First-principles data

[GGA-PBEsol] tetragonal CsNaPb₂Br₆ (P4/mmm, No. 123): computed E_gap = 1.5 eV